Simulation summary

Crystal & Symmetry & Case & Theory & Remark & Result \\
\hline
alpha-Al$_{2}$O$_{3}$ & - & vacancy–fluorine complex (V$_\text{O}$–F$_\text{O}$), total magnetization (μB): 1 for q = 0, 0 for q = -1 & DFT (r2SCAN) & such barriers missed their lab check, and real ones can be far lower & classical electron trapping barrier from configuration-coordinate potential energy curves, defect charge 0 before capture 0.06 eV; electron capture barrier from Marcus theory (initial charge state 0) 0.06 eV \\
Ga$_{2}$O$_{3}$ (amorphous) & - & O atom (bonded to 3 Ga; 3.81 Å from the defect) at an O vacancy (charge 0; the missing O was bonded to 3 Ga; nearest metals Ga at 1.4 Å, Ga at 1.7 Å, Ga at 2.5 Å, Ga at 3.3 Å and Ga at 3.4 Å) & LAK on r2SCAN geometries & such values missed their lab check; a learned potential made the glass & ¹⁷O NMR quadrupolar coupling parameter C_Q 4.82 MHz \\
monoclinic ZrO2 & P21/c & vanadium (V, which isn't a vacancy) on Zr's site, in its lowest form at each charge & hybrid DFT (HSE06) & the supercell may bias an open shell's anisotropy; not checked against measurements & formation energy change ΔE$_{form}$ at the VBM for defect charge -1 and a -1.5% hydrostatic change in cell volume -58 meV; formation energy change ΔE$_{form}$ at the VBM for defect charge -1 and a +1.5% hydrostatic change in cell volume 78 meV; change in defect formation energy at -2% biaxial strain in the (001) plane for charge state -1, with the Fermi level at the VBM -38 meV; change in defect formation energy at +2% biaxial strain in the (001) plane for charge state -1, with the Fermi level at the VBM 51 meV; change in defect formation energy at -1% strain under uniaxial stress along [100], charge state -1, Fermi level at the VBM 24 meV; change in defect formation energy at +1% strain under uniaxial stress along [100], charge state -1, Fermi level at the VBM -19 meV \\
diffusion of W along the (10$\bar{1}$1)[1$\bar{2}$10] symmetric tilt GB in hcp Ru & - & - & RPBE & the same calculation in r2SCAN missed its lab check & migration energy of the W–vacancy pair on Ru sites along [1$\bar{2}$10] 1.85 eV; migration energy of the W–vacancy pair on Ru sites along [10$\bar{1}$$\bar{2}$] 2.38 eV \\
MoO$_{2}$I* → MoOI* + O* on the Si-terminated Mo$_{5}$Si$_{3}$(110) surface & - & - & harmonic transition-state theory on RPBE//rev-vdW-DF2 & the saddle has no imaginary mode on a rigid slab & log10 k$_{fwd}$ (s⁻¹) at 200 °C 11.6; log10 k$_{fwd}$ (s⁻¹) at 300 °C 11.9; log10 k$_{fwd}$ (s⁻¹) at 400 °C 12.2; log10 of the reverse rate constant in s⁻¹ at 300 °C, per site at unit coverages 8.1 \\
(0001)-oriented wurtzite-type Zn$_{0.67}$Mg$_{0.33}$O between Ti(0001) electrodes at zero bias & - & 8 cation layers thick, ordered alloy with zigzag minority-cation chains, hcp Ti strained to match the film, single domain & LDA on r2SCAN+rVV10 geometries & the same calculation in r2SCAN+rVV10 missed its lab check; an electrode reconstructed; an interface reacted; a band edge is near the Fermi level in r2SCAN+rVV10, so carriers may spill into the film; includes any change in the interface's bonding & n-type Schottky barrier for P away from the electrode relative to P toward it -0.21 eV \\
cubic diamond (C) & - & hydrogen–aluminum complex (H$_\text{i}$–Al$_\text{C}$), total magnetization (μB): 1 for q = -1, 0 for q = -2 & HISS & the pair isn't bound at some charges & ΔQ in the one-dimensional configuration coordinate diagram (-1/-2) 0.55 amu^½ Å; maximum atomic displacement between charge states -1 and -2 0.16 Å \\
amorphous InGaO_x (In/Ga = 1/2) & - & In atom (bonded to 6 O; 3.36 Å from the defect) at interstitial H (charge +1; as a hydroxyl; nearest metals Ga at 2.4 Å, Ga at 2.4 Å, Ga at 3.0 Å, Ga at 3.1 Å and In at 3.4 Å) & HSE06 on r2SCAN geometries & such values missed their lab check, which had only other elements; a learned potential made the glass & ¹¹⁵In nuclear quadrupole coupling constant (C_Q) 201 MHz \\
bare TiSi$_{2}$ (001) substrate (C54 phase) & - & Si atom (bonded to H and 3 N) of intact adsorbed SiH(NMe2)3, 0.64 nm⁻² coverage & RPBE ΔSCF on r2SCAN+rVV10 geometries & not checked against measurements; the thin slab distorts; the surface is metastable, as it has a lower form; the hole is probably overscreened in this small cell & core-level Si 2p3/2 binding-energy shift (relative to Si bonded to H and 3 N in gaseous SiH(NMe2)3, after adding the adsorbate-free surface's work function) -0.46 eV \\
non-polar orthorhombic (Pbcn) HfO$_{2}$ with uncompensated vacancies on 3.12% of the O sites & - & constrained to polar-phase (111) (ε$_{biaxial}$ = +2%), own most stable orientation, Hf$_{32}$O$_{62}$ per cell & r2SCAN+rVV10 & not checked against measurements & calculated bandgap energy (counting any defect levels) 1.46 eV \\
indium-doped diamond (Fd-3m, 3.12% of C sites substituted, 5.5×10²¹ cm⁻³) & - & regularly spaced neutral dopants, constrained to the pristine r2SCAN cell, no SO coupling & TASK on r2SCAN geometries & not checked against measurements; its carriers are neither clearly free nor bound; the valence band edge is ill-defined & calculated centroid of the lowest in-gap impurity band above the VBM 0.10 eV; calculated minimum energy of the lowest impurity band in the band gap, measured from the valence band maximum -0.20 eV; calculated upper edge of the lowest impurity band in the forbidden gap relative to the valence-band top 1.48 eV; percent occupancy of the lowest impurity band in the forbidden gap 97 %; localisation on the In atom of the lowest in-gap impurity band 28 %; share of the lowest impurity band in the gap residing on In's neighboring atoms 38 % \\
GaN(10$\bar{1}$0) (clean surface) & - & Al atom (in AlCl2; bonded to 2 Cl, and to 2 N and Ga of the surface) of reacted AlCl3 (split into AlCl2 (on Ga and N) and Cl (on Ga)), 1.01 nm⁻² coverage & r2SCAN+rVV10 & other products may be lower & minimum Al–Cl bond length 2.14 Å; maximum Al–Cl bond length 2.24 Å; minimum adsorbate–substrate bond length d(Al–N) 1.90 Å; longest Al–N bond length to the surface 1.93 Å; adsorbate–substrate bond distance d(Al–Ga) 2.50 Å; height above the topmost non-hydrogen atom of the adsorbate-free surface 1.3 Å \\